First-principles data

| crystal | case | theory | remark | result |
|---|---|---|---|---|
| clean (0001) surface of β-Si3N4 | surface Si atom (bonded to 3 N, and to N of the adsorbate; 0.2 Å below the adsorbate-free surface's top heavy atom; Si-N 1.62 to 1.81 Å, Si-adsorbate N 1.87 Å) beside intact adsorbed Ta(NMe2)5, coverage 0.67 per nm² | r2SCAN ΔSCF on r2SCAN+rVV10 geometries | its lab check passed, but had no case like this; the surface is metastable, as it has a lower form; at best metastable, as a reacted form is lower | Si 2p3/2 core-level binding energy (CLBE, from the surface's pre-adsorption vacuum level, aligned to one measured peak) 106.82 eV; Si 2p3/2 chemical shift referenced to the substrate's own Si 2p3/2 line 0.02 eV; initial-state term of ΔEB(Si 2p3/2) relative to the substrate line 0.09 eV; final-state term of ΔEB(Si 2p3/2) relative to the substrate peak -0.07 eV |
| 4H-SiC (11-20), clean | surface Si atom (bonded to 3 C, and to C of the adsorbate; 0.1 Å above the adsorbate-free surface's top heavy atom) beside reacted SiMe3Cl (split into C2H6ClSi (on C and Si) and CH3 (on Si)), coverage 0.93 per nm² | PBEsol ΔSCF on r2SCAN+rVV10 geometries | its lab check passed, but had no case like this; other products may be lower | Si 2p3/2 core-level binding energy (CLBE, from the surface's pre-adsorption vacuum level, aligned to one measured peak) 105.43 eV; Si 2p3/2 chemical shift referenced to the substrate's own Si 2p3/2 line -0.14 eV |